Calculated properties

r2SCAN+rVV10 run on monoclinic PtCs2Te2S (C2/m, #12) finished: magnetization M = 0.00 Bohr magnetons per atom
r²SCAN run on hexagonal Pd-Au compound Pd3Au (P63/mmc, #194) finished: G = 45 GPa, Young's modulus E = 124 GPa
the study of doping limits (r2SCAN+rVV10, against HSE06's band edges) run on rhombohedral Ga2ZrSe4 (gallium zirconium selenide) (R3m, #160) finished: n-type Fermi-level pinning position below the conduction band edge = -2.04 eV
the study of doping limits (r2SCAN+rVV10, against HSE06's band edges) run on trigonal Ga3Mo4Te11 (gallium molybdenum telluride) (P321, #150) finished: E_pin(p-type) − E_VBM = -0.73 eV, n-type Fermi-level pinning position below the conduction band edge = -0.06 eV
r²SCAN run on monoclinic Pd5PtSnSi2 (palladium platinum tin silicide) (Pm, #6) finished: ΔEf = -0.64 eV atom⁻¹
HSE run on monoclinic Hf2TiO6 (hafnium titanium oxide) (P21/c, #14) finished: calculated band-gap energy = 4.55 eV
r2SCAN+rVV10 run on orthorhombic GeI2 (Fddd, #70) finished: magnetization M = 0.00 Bohr magnetons per atom
r²SCAN run on ZnAl2P2S (Pca21) finished: ΔEf = -0.82 eV atom⁻¹